Simulation summary

compound & space group & case & functional & remark & result \\
\hline
CaPbSnSrTe4 & P2/m, no. 10 & - & Hartree-Fock & - & calculated band gap 6.40 eV \\
Cd2Ge2PBi2As & P1 & P1 order with 50% unlike pairs & DFT (PBEsol) & - & mean atomic volume 28.2 Å³ per atom \\
C3Hf2OZr2 & R-3m, no. 166 & - & MACE-MPA-0 (machine-learned potential) & without LO-TO splitting & top zone-centre optical mode 643 cm-1 \\
Ba5In8La2Sr & I4/mmm, no. 139 & - & HSE06 hybrid DFT & - & E_f -0.49 eV per atom \\
Al5Ir3Pt2 & P4/mmm, no. 123 & (001) plane strained biaxially by +2% & r2SCAN meta-GGA & doubtful & energy difference ΔE with respect to the unstrained lattice 5.287 meV/atom \\
Ag4MgTi & Cmmm, no. 65 & +1.5% strain along [100], no Poisson relaxation & MACE-MPA-0 (machine-learned potential) & - & energy difference ΔE with respect to the unstrained lattice 2.117 meV/atom; stress along the uniaxial loading direction (positive for tension) 2.496 GPa \\
ZrPd5Ga & P4/mmm & -1% uniaxial strain along [001] & HSE06 hybrid DFT & - & mean atomic volume 16.0 Å³ per atom \\
MoRu & Pm-3m, no. 221 & - & HSE06 hybrid DFT & - & mean atomic volume 14.8 Å³ per atom \\
weberite-type Ag2O7Te2 & - & (001) plane strained biaxially by -1.5% & r2SCAN meta-GGA & - & maximum first-shell Ag–neighbour separation r_max 2.862 Å; relative change in the (001) interplanar spacing 2.046 % \\
PdSn3 & Pmmn, no. 59 & - & r2SCAN meta-GGA & - & unit cell dimension a 3.523 Å; lattice parameter b 6.011 Å; unit cell dimension c 8.833 Å; density 8.212 g/cc; average nearest-neighbor distance 2.781 Å \\
HgLi2S2Se2Si & Aem2, no. 39 & - & PET-OMat-S (machine-learned potential) & - & mean atomic volume 23.2 Å³ per atom \\
Al3P2As & P3m1 & at 1 GPa & DFT (PBEsol) & - & unit cell dimension a 3.901 Å; unit cell dimension c 9.559 Å; density 2.870 g/cc; average nearest-neighbor distance 2.373 Å; minimum distance from Al to its nearest neighbors 2.360 Å; maximum first-shell Al–neighbour separation r_max 2.444 Å \\
CdHg4Se2Te3 & I-4m2, no. 119 & - & SevenNet-l3i5 (machine-learned potential) & - & E_f -0.24 eV per atom \\
AuCuI6Tl2 & I4/mmm, no. 139 & - & r2SCAN meta-GGA & - & directional harmonic mean hole mass ⟨1/mh*⟩⁻¹ 0.224 m0 \\
CuHfMn2 & P4/mmm, no. 123 & - & DFT (PBEsol) & - & density 10.54 g/cc; average nearest-neighbor distance 2.596 Å; unit cell dimension a 3.108 Å; unit cell dimension c 5.738 Å; average Mn-site bond length (13 nearest neighbors) 2.775 Å \\
LaScAl2O6 & P-3m1 & - & r2SCAN meta-GGA & - & calculated band gap 4.03 eV \\